Calculated properties

When Cu$_{2}$O$_{4}$Sb$_{2}$Se$_{2}$Y in I4/mmm, tetragonal is calculated with r²SCAN+rVV10, the unscreened plasma energy of free electrons is 2.03 eV, the least unscreened plasma energy over polarisations is 0.57 eV, the lowest plasmon is 1.20 eV, the width of clear window above plasmon is 0.58 eV, the sunlight absorbed by an opaque piece is 68 % and the daylight through a 10 nm film is 57 %.